{"formula": "NiSi3", "sg": "P21/m", "xc": "r2SCAN+rVV10", "volume [Å³/atom]": 14}
{"formula": "Cd(SH)Br", "sg": "P63mc", "case": "(20-21) surface", "xc": "r2SCAN+rVV10", "surface energy [J/m2]": 0.3}
{"formula": "orthorhombic Li₂FeO₂", "sg": "Immm", "xc": "r2SCAN+U", "calculated band gap [eV]": 2.3}
{"formula": "hexagonal Mg₂SeS", "sg": "P6̄m2", "xc": "r2SCAN+rVV10", "energy of formation [eV/atom]": -1.5}
{"formula": "CeSi2", "sg": "P6/mmm", "xc": "r²SCAN", "largest atomic moment [μB]": 0.72, "magnetisation [T]": 0.00, "size of the spin polarisation at Fermi level [%]": 0.00, "lead of parallel spins over the best other order [meV per magnetic atom]": -22}
{"formula": "tetragonal Y₃C₄", "sg": "P4/mnc", "xc": "r²SCAN", "elongation of the equilibrium shape": 1.25, "flatness of the equilibrium shape": 1, "share of the equilibrium shape on its main form of face [%]": 42, "mean surface energy of the equilibrium shape [J/m²]": 1.35, "formation energy of a 5 nm particle [eV per atom]": -0.308, "sphericity of the equilibrium shape": 0.91}
{"formula": "tetragonal Ca₂Sc₃RuSn₂", "sg": "P4/mmm", "xc": "r²SCAN", "volume [Å³/atom]": 26}
{"formula": "orthorhombic Ga₃Cl₇", "sg": "Pna2₁", "xc": "TASK", "calculated band gap [eV]": 5.4}
{"formula": "orthorhombic MgAl₂Si₂O₈", "sg": "Cmce", "xc": "r²SCAN", "net moment [μB/atom]": 0.0}
{"formula": "monoclinic CsSc₁₀Hf₄S₂₄", "sg": "P2/m", "xc": "r2SCAN+rVV10", "bulk modulus [GPa]": 25}
{"formula": "Chevrel-phase MgMo₃Se₄", "sg": "P1̄", "case": "(100) face", "xc": "r²SCAN", "adsorption energy of whole H2 in r2SCAN [eV]": -0.30}
{"formula": "monoclinic SrCaLaCu₂ZnSi₃", "sg": "C2/m", "xc": "r²SCAN", "density [g/cm³]": 4.63, "energy above competing phases [meV/atom]": 21, "cohesive energy [eV/atom]": 3.99, "states at Fermi level [per eV per atom]": 0.23}
{"formula": "Pt3SnBi2", "sg": "P63/mmc", "case": "compare: mixture", "xc": "LDA against the same mixture relaxed again", "energy in LDA above the mixture of its competing phases [meV per atom]": 25}
{"formula": "tetragonal CoPt₂Zn", "sg": "P4/mmm", "xc": "r²SCAN", "density [g/cm³]": 15.37, "energy above competing phases [meV/atom]": 37, "cohesive energy [eV/atom]": 4.74, "states at Fermi level [per eV per atom]": 0.38}
{"formula": "orthorhombic Ta₃Ir₁₂Ge₂", "sg": "C222", "case": "(010) face", "xc": "r²SCAN", "work function [eV]": 4.7}
{"formula": "trigonal Sc₇Al", "sg": "P3̄m1", "xc": "r²SCAN", "bulk modulus [GPa]": 62}
{"formula": "FeCo2Si3", "sg": "P212121", "case": "(103) surface", "xc": "r²SCAN", "work function [eV]": 5.0}
{"formula": "orthorhombic Cu(NO₃)₂", "sg": "Pbca", "case": "(001) face", "xc": "r2SCAN+U+rVV10", "surface energy [J/m2]": 0.3}
{"formula": "orthorhombic Cr₂B₉P₁₃", "sg": "Amm2", "xc": "r²SCAN", "net moment [μB/atom]": 0.0}
{"formula": "trigonal Sc₃MgB₄F", "sg": "P3m1", "xc": "r²SCAN", "remark": "the magnetic order is undecided", "largest atomic moment [μB]": 0.06, "magnetisation [T]": 0.02, "size of the spin polarisation at Fermi level [%]": 1}
{"formula": "CoRu3As8", "sg": "P2/m", "case": "interstitial H", "xc": "r²SCAN", "change of the cell's net moment with one H atom added [μB]": 0.00}
{"formula": "h-BN", "sg": "P6₃/mmc", "xc": "r2SCAN+rVV10", "density [g/cm³]": 2.33, "energy above competing phases [meV/atom]": -1229, "cohesive energy [eV/atom]": 6.96, "experiment": "density 2.29 g/cm³ (hexagonal, specific gravity, displacement), cohesive energy 6.6 eV per atom (hexagonal)"}
{"formula": "cubic Al₃Si", "sg": "Pm3̄m", "case": "(100) face", "xc": "r²SCAN", "surface energy [J/m2]": 0.9}
{"formula": "tetragonal CrTi₂VN₄", "sg": "I4̄m2", "case": "(100) face", "xc": "r²SCAN", "surface energy [J/m2]": 1.3}
{"formula": "orthorhombic MgBe₂H₆", "sg": "Ibam", "xc": "r²SCAN", "net moment [μB/atom]": 0.0}
{"formula": "trigonal Ti₆Cu₈O₃", "sg": "P3̄", "case": "(0001) face", "xc": "r²SCAN", "work function [eV]": 4.2}
{"formula": "monoclinic K₂LaTh₅O₁₁N", "sg": "P2₁/m", "xc": "r2SCAN, without spin-orbit coupling, over all directions", "mean electron mass [m_e]": 0.93}
{"formula": "tetragonal Ni₃CuZn₄", "sg": "P4/mmm", "xc": "r²SCAN", "shear modulus [GPa]": 54, "Young's modulus [GPa]": 146}
{"formula": "GaS", "sg": "R3m", "xc": "r²SCAN", "density [g/cm³]": 3.75, "energy above competing phases [meV/atom]": -94, "cohesive energy [eV/atom]": 3.67, "experiment": "GaS (hexagonal (lamellar), P63/mmc): density 3.86 g/cm³"}
{"formula": "TiW3", "sg": "Cmcm", "xc": "r²SCAN", "energy of formation [eV/atom]": 0.0}
{"formula": "tetragonal TaCrMnSi₆", "sg": "I4mm", "xc": "r²SCAN", "density [g/cm³]": 6.67, "energy above competing phases [meV/atom]": 77, "cohesive energy [eV/atom]": 4.99, "states at Fermi level [per eV per atom]": 0.24}
{"formula": "trigonal OsIr₂", "sg": "P3̄m1", "xc": "r2SCAN+rVV10", "energy of formation [eV/atom]": 0.0}